## Cs₈Au₃Br₄ (C2/m)
r²SCAN+rVV10 results
elastic constant C11: 26.5 GPa
elastic constant C12: 2.8 GPa
elastic constant C13: 3.1 GPa
elastic constant C22: 26.2 GPa
elastic constant C23: 3.5 GPa
elastic constant C33: 25.6 GPa

## Ca₄Au₃Zn (Pmm2)
r²SCAN results
elastic constant C11: 57.3 GPa
elastic constant C12: 39.8 GPa
elastic constant C13: 33.8 GPa
elastic constant C22: 75.9 GPa
elastic constant C23: 40.2 GPa
elastic constant C33: 72.0 GPa

## MnCoAl₂ (P4/mmm)
r²SCAN results
elastic constant C11: 287 GPa
elastic constant C12: 25.0 GPa
elastic constant C13: 93.3 GPa
elastic constant C33: 173 GPa
elastic constant C44: 147 GPa
elastic constant C66: 71.1 GPa

## Ti4VPd (C2/m)
r²SCAN results
elastic constant C44: 65.4 GPa
elastic constant C55: 65.3 GPa
elastic constant C66: 78.4 GPa
elastic constant C15: -17.0 GPa
elastic constant C25: 5.8 GPa
elastic constant C35: -0.1 GPa

## monoclinic hafnium molybdate (C2/c)
r²SCAN results
elastic constant C11: 204 GPa
elastic constant C12: 106 GPa
elastic constant C13: 95.8 GPa
elastic constant C22: 124 GPa
elastic constant C23: 54.5 GPa
elastic constant C33: 204 GPa

## CaLa₂Au₃ (Cmmm)
r²SCAN results
elastic constant C11: 97.8 GPa
elastic constant C12: 55.0 GPa
elastic constant C13: 51.3 GPa
elastic constant C22: 84.8 GPa
elastic constant C23: 41.3 GPa
elastic constant C33: 87.8 GPa

## Mg₂Rh₂In₃ (C2/m)
r²SCAN results
elastic constant C44: 58.1 GPa
elastic constant C55: 27.1 GPa
elastic constant C66: 33.3 GPa
elastic constant C15: 0.9 GPa
elastic constant C25: 1.7 GPa
elastic constant C35: 21.2 GPa

## Ca4InGe4 (C2/c)
r²SCAN results
elastic constant C46: 0.6 GPa